Task: estimate the DFT-r2SCAN result for Y2Ti2O5S2 [I4/mmm].
Answer: magnetic moment 0.00 Bohr magnetons per atom

Task: estimate the DFT-r2SCAN result for HfW<sub>15</sub>B<sub>16</sub> (hafnium tungsten boride) [C2, no. 5].
Answer: magnetic moment 0.00 Bohr magnetons per atom

Q: What does DFT-r2SCAN give for DyCuW<sub>2</sub>O<sub>8</sub> (dysprosium copper tungsten oxide) [P-1, no. 2] (remark: 4f moments left out)?
A: The magnetic moment is 0.00 Bohr magnetons per atom.

Task: estimate the DFT-r2SCAN result for LuRhGe (lutetium rhodium germanide) [Pnma, no. 62].
Answer: magnetic moment 0.00 Bohr magnetons per atom

Task: estimate the DFT-r2SCAN result for Pr2NiIr [P21/m] (remark: 4f moments left out).
Answer: magnetic moment 0.00 Bohr magnetons per atom

Q: What does DFT-PBEsol give for La<sub>4</sub>As<sub>3</sub> (lanthanum arsenide) [I-43d, no. 220]?
A: The magnetic moment is 0.00 Bohr magnetons per atom.

Task: estimate the r2SCAN+rVV10 result for RbNd2CuS4 [Cmcm] (remark: 4f moments left out).
Answer: magnetic moment 0.00 Bohr magnetons per atom

Task: estimate the DFT-r2SCAN result for Ca<sub>5</sub>ZnO<sub>6</sub> (calcium zinc oxide) [C2/m, no. 12].
Answer: magnetic moment 0.00 Bohr magnetons per atom